* WMoS2Te2 (space group P3m1), Fe substituting for W, 1 in 4: MACE-MPA-0 (machine-learned potential) (remark: doubtful: it includes the strain energy of another functional's geometry) substitution energy 1.0 eV
* (10-10) MgCdSe2 surface (space group P6_3mc, no. 186), 7.5 Å thick layer: PET-OMAD-S (machine-learned potential) γ_surf 0.4 J m⁻²